formula	case	method	remark	infrared intensity per cell for polarization perpendicular to the surface [km/mol]
amorphous SiO2 with 4.1 OH per nm²	band of the antisymmetric C-H stretch of CH3 bonded to C (2 modes per cell) at the reacting site after the step (O)2Hf(NEtMe)2* + H2O → (O)2Hf(NEtMe)(OH)* + HNEtMe (earlier: Hf(NEtMe)4 binds at O-H and loses NEtMe as HNEtMe, then the grafted group loses NEtMe as HNEtMe to another O-H), 1.5 nm² cell	rev-vdW-DF2	not checked against measurements; one small patch, and a learned potential made the glass; the product may have lower forms	5.3